Computed values

| Formula | Symmetry | System | Functional | Remark | Result |
|---|---|---|---|---|---|
| LiTiPtGa | F-43m | - | PBEsol | - | ε_s 28 |
| La3Cu | Imm2 | - | LDA | - | density of states within about 0.2 eV of the Fermi energy 1.216 states/eV per atom; average Fermi velocity 2.552 10⁵ m/s |
| VSe | P63/mmc | +2% biaxial strain in the (0001) plane, other dimensions held | PBEsol | not the ground state | net magnetization 1.1 μ_B/atom |
| CrRh2 | Cm | - | HSE06 | - | volume 13 Å^3/atom |
| Sr3IrC3P2N | Pm | - | PBEsol | - | elastic Debye temperature θ_D 235.8 K |
| GdMgAsO | P4/nmm | - | PBEsol | - | net magnetization 1.8 μ_B/atom |
| AgCuBi | I4/mmm | +1.2% uniaxial strain along [100] | LDA | - | volume 19 Å^3/atom |
| VHg5Ag2 | I4/mmm | - | HSE06 | - | net magnetization 0.4 μ_B/atom |